{"compound": "amorphous multicomponent oxide with In, Ga and Zn cations in a mole ratio of 1:1:4", "system": "O atom (bonded to 1 In and 3 Zn at 1.94 to 2.20 Å) (the lower in coupling of 2 such), defect-free, melt-quenched sample 1", "method": "r²SCAN", "remark": "such values missed their lab check; a learned potential made the glass", "C_Q (e²qQ/h) of ¹⁷O [MHz]": -2.19, "electric field gradient asymmetry parameter": 0.66}